DFT results

FrCrMo₂O₈ [P3̄m1]; r2SCAN+U; mean electron mass 2.30 m_e
GaF₃ [Fd3̄m]; r2SCAN; mean electron mass 0.53 m_e